Computed values

bare monoclinic ZrO2(-111), surface O atom (bonded to H and 2 Zr; 0.1 Å above the adsorbate-free surface's top heavy atom) beside reacted HBr (split into Br (on Zr) and H (on O)), coverage 0.75 per nm²
functional: r2SCAN on r2SCAN+rVV10 geometries
remark: other products may be lower
Bader charge of O (ground state): -1.32 e
Bader charge of O (with the core hole, counting its charge): -0.84 e

hydrogen-terminated silicon (110) with one hydrogen atom on each outermost silicon atom, O atom (in Cl2HMoO2; bonded to Mo) of reacted MoO2Cl2 (turned into Cl2HMoO2 (with H from the slab, on Si)), θ = 0.80 nm⁻²
functional: r2SCAN on r2SCAN+rVV10 geometries
remark: other products may be lower
Bader charge of O (ground state): -0.74 e

α-Al$_2$O$_3$ (0001) (hydroxylated, bridging OH: 15.3 nm⁻²), surface O atom (bonded to 2 Al, and to Hf of the adsorbate; accepting an H bond from O; level with the adsorbate-free surface's top heavy atom) beside the adsorbed product of the step O-H* + Hf(NEtMe)4 → O-Hf(NEtMe)3* + HNEtMe, θ = 0.73 nm⁻²
functional: r2SCAN on r2SCAN+rVV10 geometries
remark: the product may have lower forms
Bader charge of O (ground state): -1.53 e
Bader charge of O (with the core hole, counting its charge): -0.88 e

amorphous SiO2 with 4.1 OH per nm², O atom (in a molecule with no bond to the surface; bonded to C; one of 6 alike) of intact adsorbed W(CO)6, coverage 0.69 per nm²
functional: r2SCAN on r2SCAN+rVV10 geometries
remark: one small patch, and a learned potential made the glass; the surface is metastable, as it has a lower form
Bader charge of O (ground state): -1.13 e
Bader charge of O (with the core hole, counting its charge): -0.66 e
adsorbate's gain of Bader electrons with the core hole (which overstates the charge transfer): 0.04
range of the initial-state O 1s shifts over the like atoms (highest less lowest): 0.34 eV

clean (010) face of orthorhombic NiSi (Pnma, shortest axis b), O atom (bonded to C, and to Si of the surface; accepting an H bond from O) of intact adsorbed acetylacetone (enol), θ = 0.89 nm⁻²
functional: r2SCAN on r2SCAN+rVV10 geometries
remark: the thin slab distorts; the surface is metastable, as it has a lower form
Bader charge of O (ground state): -1.37 e
Bader charge of O (with the core hole, counting its charge): -0.83 e
adsorbate's gain of Bader electrons with the core hole (which overstates the charge transfer): 0.50

hydroxylated wurtzite ZnO(0001) with a bridging OH density of 5.6 × 10¹⁴ cm⁻², surface O atom (bonded to 4 Zn; 1.7 Å below the surface's top heavy atom; one of 6 alike)
functional: r2SCAN on r2SCAN+rVV10 geometries
remark: the slab has an unscreened polarization field
Bader charge of O (ground state): -1.25 e
Bader charge of O (with the core hole, counting its charge): -0.81 e

bare ($\bar{1}$11) surface of monoclinic HfO$_2$, surface O atom (bonded to 2 Hf, and to Al of the adsorbate; level with the adsorbate-free surface's top heavy atom) beside intact adsorbed AlEt3, θ = 0.76 nm⁻²
functional: r2SCAN on r2SCAN+rVV10 geometries
Bader charge of O (ground state): -1.42 e
Bader charge of O (with the core hole, counting its charge): -0.85 e

clean Ru(0001), O atom (in C5O5W; bonded to C, and to Ru of the surface; O-C 1.25 Å, O-surface Ru 2.16 Å) of reacted W(CO)6 (split into C5O5W (on Ru) and CO (on Ru)), θ = 0.99 nm⁻²
functional: r2SCAN on r2SCAN+rVV10 geometries
remark: other products may be lower
Bader charge of O (ground state): -1.11 e
Bader charge of O (with the core hole, counting its charge): -0.75 e
adsorbate's gain of Bader electrons with the core hole (which overstates the charge transfer): 0.89

tetragonal rutile SnO$_2$, Al–Ta defect pair (Al$_\text{Sn}$–Ta$_\text{Sn}$), charge 0, atom: O with 1 Ta at 1.95 Å, 1 Al at 2.08 Å and 1 Sn at 2.10 Å, 1.9 Å from the defect
functional: r²SCAN
Bader charge of O (ground state): -1.30 e
change in the Bader charge of O (from the perfect crystal): -0.01 e

Ge(100)-(2×1), with one OH and one H on each dimer, and every OH on the same side of the row, surface O atom (bonded to Ge, and to Mo of the adsorbate; level with the adsorbate-free surface's top heavy atom) beside the adsorbed product of the step O-H* + MoO2Cl2 → O-MoO2Cl* + HCl, coverage 0.78 per nm²
functional: r2SCAN on r2SCAN+rVV10 geometries
remark: the product may have lower forms
Bader charge of O (ground state): -1.12 e
Bader charge of O (with the core hole, counting its charge): -0.71 e

clean Cu(111), O atom (bonded to 3 Cu of the surface) of reacted HO2 (split into OH (on Cu) and O (on Cu)), θ = 1.14 nm⁻²
functional: r2SCAN on r2SCAN+rVV10 geometries
remark: other products may be lower
Bader charge of O (ground state): -0.98 e
Bader charge of O (with the core hole, counting its charge): -0.73 e
adsorbate's gain of Bader electrons with the core hole (which overstates the charge transfer): 0.76

bare (101) surface of anatase TiO$_2$, surface O atom (bonded to 3 Ti, and to Hf of the adsorbate; 1.2 Å below the adsorbate-free surface's top heavy atom; one of 2 alike) beside the adsorbed product of the step HfCl3* → HfCl2* + Cl* (earlier: HfCl4 dissociates at its bond to Cl), θ = 0.86 nm⁻²
functional: r2SCAN on r2SCAN+rVV10 geometries
remark: the product may have lower forms
Bader charge of O (ground state): -1.29 e
Bader charge of O (with the core hole, counting its charge): -0.82 e
range of the initial-state O 1s shifts over the like atoms (highest less lowest): 0.19 eV

InGaZnO4 (space group P2/m), Zn on Ga's site next to interstitial H, Ga and Zn ordered in rows, charge 0, atom: O with 1 Ga at 1.86 Å and 3 Zn at 1.94 to 2.23 Å, 1.9 Å from the defect
functional: r²SCAN
Bader charge of O (ground state): -1.29 e
change in the Bader charge of O (from the perfect crystal): 0.01 e

TiN(001)/m-HfO$_2$(010)/TiN(001) stack, O atom (bonded to 2 Hf at 1.97 to 2.01 Å with an angle of 140°; 4.3 Å into the monoclinic HfO2(010) from the electrode's outer plane) in a stack
functional: r²SCAN
remark: one small model of the interface; the stack has a lower, rebuilt form
Bader charge of O (ground state): -1.33 e
gain of electrons on the atom with a core hole (in the bands within about 1 eV of the Fermi level): 0.00

W(001)/Hf$_{0.5}$Zr$_{0.5}$O$_2$ (orthorhombic)/W(001) + 6.0 O/nm², O atom (bonded to 2 W at 2.10 to 2.23 Å and 2 Hf at 2.19 to 2.40 Å; 1.6 Å into the orthorhombic Hf0.5Zr0.5O2 from the electrode's outer plane that the polarization points away from) in a stack
functional: r²SCAN
remark: one small model of the interface; the stack has a lower, rebuilt form
Bader charge of O (ground state): -1.28 e
gain of electrons on the atom with a core hole (in the bands within about 1 eV of the Fermi level): -0.02

Ti$_5$Si$_3$ (space group #193), one O atom captured by the Ti monovacancy, energetically preferred Ti site, 5 Ti in the coordination shell of O
functional: r²SCAN
Bader charge of O: -1.37 e
Bader volume of O: 11.6 Å³

monoclinic-phase HfO$_2$(001) capacitor with Ti$_3$AlC(001) electrodes, O atom (bonded to 3 Hf at 2.04 to 2.24 Å; 4.7 Å into the monoclinic HfO2(001) from the electrode's outer plane) in a stack
functional: r²SCAN
remark: one small model of the interface; the stack's own moments are left out
Bader charge of O (ground state): -1.35 e
gain of electrons on the atom with a core hole (in the bands within about 1 eV of the Fermi level): 0.00

clean RuAl(110) surface, O atom (in O3Ru; bonded to Ru, and to Al and Ru of the surface) of reacted RuO4 (split into O2Ru (on Al and Ru) and 2 × O (on Al and Ru)), θ = 1.00 nm⁻²
functional: r2SCAN on r2SCAN+rVV10 geometries
remark: other products may be lower
Bader charge of O (ground state): -1.18 e
Bader charge of O (with the core hole, counting its charge): -0.80 e
adsorbate's gain of Bader electrons with the core hole (which overstates the charge transfer): 0.69

O-covered Mo(110) (0.50 ML, threefold sites, 2×1), O atom (in C8H10O2Ru; bonded to C, and to 2 Mo of the surface) of reacted tricarbonyl(2,3-dimethylbutadiene)ruthenium (split into C8H10O2Ru (on Mo and O) and CO (on Mo)), θ = 0.89 nm⁻²
functional: r2SCAN on r2SCAN+rVV10 geometries
remark: other products may be lower
Bader charge of O (ground state): -1.17 e
Bader charge of O (with the core hole, counting its charge): -0.77 e
adsorbate's gain of Bader electrons with the core hole (which overstates the charge transfer): 0.88

ordered Hf$_{0.5}$Zr$_{0.5}$O$_2$ (space group #7), vacancy–vacancy defect pair (V$_\text{O}$–V$_\text{Zr}$), polar orthorhombic, layer-by-layer Hf/Zr ordering on (001), defect charge -2, O site (nearest neighbors: 2 Zr at 2.04–2.16 Å, 1 Hf at 2.13 Å)
functional: r²SCAN
Bader charge of O (one atom 2.3 Å from the defect's centre): -1.25 e
Bader charge of O (one atom 2.6 Å from the defect's centre): -1.27 e
Bader charge of O (one atom 2.8 Å from the defect's centre, the lower in value of 2 sorts there): -1.32 e
Bader charge of O (mean over 2 atoms 2.8 Å from the defect's centre, the higher in value of 2 sorts there): -1.25 e
Bader charge of O (one atom 3.0 Å from the defect's centre): -1.33 e
Bader charge of Hf (one atom 3.0 Å from the defect's centre): 2.61 e

amorphous Si$_3$N$_4$ surface with 4.3 NH$_2$ and 4.3 NH groups per nm², O atom (bonded to C and Hf, and to Si of the surface) of intact adsorbed Hf(OMe)4, θ = 0.86 nm⁻²
functional: r2SCAN on r2SCAN+rVV10 geometries
remark: one small patch, and a learned potential made the glass; the surface is metastable, as it has a lower form
Bader charge of O (ground state): -1.35 e
Bader charge of O (with the core hole, counting its charge): -0.80 e
adsorbate's gain of Bader electrons with the core hole (which overstates the charge transfer): 0.16

amorphous HfO$_2$ sandwiched between two Ru(0001) electrodes, O atom (bonded to 3 Hf at 2.15 to 2.20 Å and 1 Ru at 2.17 Å; 2.2 Å into the amorphous HfO2 from the electrode's outer plane) in a stack
functional: r²SCAN
remark: one small model of the interface; the stack has a lower, rebuilt form
Bader charge of O (ground state): -1.32 e
gain of electrons on the atom with a core hole (in the bands within about 1 eV of the Fermi level): -0.02

HfSiO4 (space group I41/amd), Sb on Hf's site, charge -1, atom: O with 1 Si at 1.61 Å, 1 Hf at 2.16 Å and 1 Sb at 2.24 Å, 2.2 Å from the defect
functional: r²SCAN
Bader charge of O (ground state): -1.49 e
change in the Bader charge of O (from the perfect crystal): -0.01 e

monoclinic Ga$_2$O$_3$, Ge–N defect pair (Ge$_\text{Ga}$–N$_\text{O}$), charge 0, on the Ga site with 4 O at 1.84 to 1.87 Å and the O site with 4 Ga at 1.87 to 2.07 Å, atom: O with 1 Ge at 1.80 Å and 2 Ga at 1.88 to 1.99 Å, 1.8 Å from the defect
functional: r²SCAN
Bader charge of O (ground state): -1.30 e
change in the Bader charge of O (from the perfect crystal): 0.00 e